According to DFT (r2SCAN), ScTaCo4 (F-43m) has an ε_2^inter(3 eV) of 21 and an ε_2^inter(5 eV) of 8.5.

At the DFT (r2SCAN) level, SrAu3Ga3 (Pmmn) shows a calculated E_g of 0.00 eV.